According to HSE, the titanium-hydrogen pair (Ti(Hf)–H(i)) in o-hafnium(IV) oxide (Pca21) (charge -2, spin 1/2, about C1 symmetry, nucleus: O with 2 Hf at 2.02 to 2.12 Å and 1 Ti at 2.12 Å, 2.12 Å from the atom with the most spin) (remark: the electron may be partly the host's own) has an oxygen-17 hyperfine interaction tensor eigenvalue closest to zero of -1.74 MHz, a ¹⁷O HFC principal value A_ii (second largest in magnitude) of 3.97 MHz, a ¹⁷O HFC principal value A_ii (greatest in magnitude) of 4.71 MHz and a core spin-polarisation contribution to A_iso(¹⁷O) of 0.44 MHz.

According to RPA+rSE@PBEsol//r2SCAN+rVV10, Mo(CO)6/α-quartz SiO2(0001) (bare, Si–O–Si-terminated) (adsorbed without dissociation, 0.70/nm²) (remark: not checked against measurements) has an energy of adsorption, negative when adsorption is favorable of -0.34 eV.

According to DFT-LDA, Hf0.5Zr0.5O2:Y (Pca2₁, 12.5% cation-site substitution, 3.12% of O sites vacant for charge balance) ((001) film biaxially strained by 0%, one Hf14Zr14Y4O62 SQS, P reversal in 32 f.u., lowest path found, path unconstrained) (remark: not checked against measurements) has an energy barrier for polarization reversal of 65.7 meV per formula unit.

According to PBEsol ΔSCF on r2SCAN+rVV10 geometries, a Si atom (bonded to 3 N and C) of intact adsorbed SiMe(NMe2)3 on clean Cu(111) (surface coverage 1.14 nm⁻²) (remark: not checked against measurements; the hole is probably overscreened in this small cell) has a core-level Si 2p3/2 binding-energy shift (relative to Si bonded to 3 N and C in gaseous SiMe(NMe2)3, after adding the adsorbate-free surface's work function) of 0.83 eV.

At the transition-state theory with Eckart tunneling on CCSD(T)//ωB97X-D3(BJ) level, the reaction of Ta(OH)2Br3 with H2O to form Ta(OH)3Br2 and HBr in the gas phase (remark: the same calculation in ωB97M-V missed its lab check on rates; a lower saddle may exist; its basis overbinds saddles with such heavy atoms, so the barrier is probably too low) shows a log10 of the high-pressure-limit rate constant (cm³ molecule⁻¹ s⁻¹) at 100 °C of -14.0, a log10 of the high-pressure-limit rate constant (cm³ molecule⁻¹ s⁻¹) at 200 °C of -14.1, a log10 of the high-pressure-limit rate constant (cm³ molecule⁻¹ s⁻¹) at 300 °C of -14.1 and a log10 of the high-pressure-limit rate constant (cm³ molecule⁻¹ s⁻¹) at 400 °C of -14.1.

According to HSE06 on r2SCAN geometries, an In atom (bonded to 6 O at 2.08 to 2.41 Å) in amorphous oxide of In and Ga in the atomic ratio 2:1 (defect-free, melt-quenched sample 7) (remark: such values missed their lab check, which had only other elements; a learned potential made the glass) has a nuclear quadrupole interaction constant C_Q(¹¹⁵In) of -235 MHz.

At the r²SCAN level, an O atom (bonded to 3 Ga; 2.82 Å from the defect) at an O vacancy holding one H (charge +1; as H on metal; the missing O was bonded to 3 Ga; nearest metals Ga at 1.8 Å, Ga at 2.1 Å, Ga at 2.4 Å, Ga at 3.2 Å and Ga at 3.5 Å) in amorphous Ga2O3 (remark: not checked against measurements; a learned potential made the glass; without the cell's charged background, about 0.2 eV higher per unit of positive charge; with the core hole its sign may differ) shows an initial-state O 1s binding energy relative to the average for oxygen in the defect-free film of 0.71 eV and an initial-state contribution to the O 1s binding energy shift, referenced to the same atom with no defect present of 0.20 eV.

At the LAK on r2SCAN geometries level, an O atom (bonded to 1 In, 1 Ga and 1 Zn; 3.40 Å from the defect) at interstitial H (charge +1; as a hydroxyl; nearest metals In at 2.6 Å, Ga at 2.6 Å, In at 2.7 Å, In at 3.1 Å and In at 3.2 Å) in a-InGaZnO (In:Ga:Zn = 2:1:3) (remark: such values missed their lab check; a learned potential made the glass; includes a lasting rearrangement of the glass) shows a nuclear quadrupole coupling constant C_Q of ¹⁷O of 4.98 MHz.

At the r²SCAN level, an O atom (of a hydroxyl; neighbours Ga at 1.88 Å (which has 4 O), Zn at 2.00 Å (5 O); H at 0.966 Å; 0.97 Å from the defect) at interstitial H (charge +1; as a hydroxyl; nearest metals Ga at 2.4 Å, Zn at 2.4 Å, Ga at 3.0 Å, Zn at 3.1 Å and Zn at 3.5 Å) in amorphous oxide of Ga and Zn in the atomic ratio 1:1 (remark: such values missed their lab check; a learned potential made the glass; the sign means little, as η is near 1) shows a nuclear quadrupole coupling constant C_Q of ¹⁷O of -6.71 MHz and a η_Q of 0.93.

At the r²SCAN level, tin on the zinc site (Sn(Zn)) in ordered Mg0.125Zn0.875Se (F-43m) (ordered alloy, Wyckoff position 4b, coordinated by 4 Se at an average distance of 2.47 Å) shows a Bader charge on Sn for defect charge state q = +2 of 1.33 e, a Bader charge on Sn for defect charge state q = +1 of 1.07 e and a Bader charge on Sn for defect charge state q = 0 of 0.92 e.

At the GGA-PBEsol level, hcp Ru (20-21)[1-210] symmetric tilt grain boundary containing Sn (one segregated atom for every 0.72 nm² of boundary) (remark: the same calculation in r2SCAN missed its lab check) shows an E_seg at the most favorable segregation site, relative to a substitutional site in bulk Ru (negative if bound) of -1.03 eV.

At the harmonic transition-state theory on rev-vdW-DF2 level, the reaction Co(CH2CHCH2)(CO)3* → Co(CO)3* + CH2CHCH2* on Co/Si-terminated CoSi(100) precovered with 5.1 I per nm² (1.56 nm² cell) (remark: this method missed its lab check on clean surfaces' barriers; may be too fast, as any rise to the separated fragments isn't counted) shows a log10 of the forward rate constant in s⁻¹ at 200 °C of 3.7, a log10 of the forward rate constant in s⁻¹ at 300 °C of 4.9 and a log10 of the forward rate constant in s⁻¹ at 400 °C of 5.8.

At the r2SCAN molecular dynamics level, the recoil ejection of ZnCl from the surface of wurtzite ZnO(10-10), initially bare, with O replaced by 2 Cl at 0.7 per nm² (outward-normal kick to the whole ZnCl group incl. shared ligands, 2 Zn-O, 1 Zn-Cl and 1 Cl-Zn bonds to the surface, Zn 1.71 Å below the highest atom, 1.34 nm² cell, 0 K, one trajectory, 7.225 eV recoil, departing fragment = kicked atoms plus ligands that stayed on them, minus any that broke away) (remark: may be off, as the trajectory didn't conserve energy well) shows an E_kin,n of the outgoing fragment at 15.16 fs of 6.18 eV, an E_kin,n of the outgoing fragment at 31.61 fs of 4.52 eV, an E_kin,n of the outgoing fragment at 49.61 fs of 3.09 eV, an E_kin,n of the outgoing fragment at 70.61 fs of 1.89 eV, an E_kin,n of the outgoing fragment at 103.6 fs of 0.74 eV and an E_kin,n of the outgoing fragment at 157.6 fs of 0.65 eV.

At the r²SCAN level, interstitial Ta in amorphous Al2O3 (charge state 0, averaged over cells) (remark: not checked against measurements; a learned potential made the glass; a lower path may be missing) shows an overall barrier to travel 10 Å from the most stable position of 4.76 eV.

According to HSE06 ΔSCF on r2SCAN geometries, an O atom (neighbours Ga at 1.87 Å (which has 4 O), In at 2.08 Å (5 O), In at 2.19 Å (6 O); 3.76 Å from the defect) at an O vacancy (charge 0; the missing O was bonded to 2 In, 1 Ga and 1 Zn; nearest metals Zn at 1.5 Å, Ga at 1.6 Å, In at 2.7 Å, In at 2.7 Å and Zn at 3.2 Å) in a-InGaZnO (In:Ga:Zn = 2:1:2) (remark: not checked against measurements; a learned potential made the glass) has a XPS chemical shift ΔE_b of the O 1s level relative to its mean in the defect-free film of 0.03 eV.

At the r²SCAN level, a Zn atom (bonded to 5 O at 1.90 to 2.33 Å) in a-InGaZnO (In:Ga:Zn = 3:2:1) (defect-free, melt-quenched sample 6) (remark: such values missed their lab check; a learned potential made the glass) shows a C_Q (e²qQ/h) of ⁶⁷Zn of 22.7 MHz and a η_Q of 0.78.